{"compound": "alpha-Si3N4", "system": "+0.5% biaxial strain in the (0001) plane", "method": "DFT (PBEsol)", "hole effective mass (harmonic mean over directions) [mₑ]": 1.364}
{"compound": "GeSi5", "space_group": "P2/m, monoclinic", "system": "at 3 GPa", "method": "DFT (PBEsol)", "hole effective mass (harmonic mean over directions) [mₑ]": 0.208}